Compound; Symmetry; Method; Average Bader charge of La [e]; Average Bader charge of Mg [e]; Average Bader charge of Ir [e]; Average Bader charge of Pd [e]
La3Mg3Ir2Pd; P-62m; DFT-r2SCAN; 1.31; 1.35; -2.46; -3.05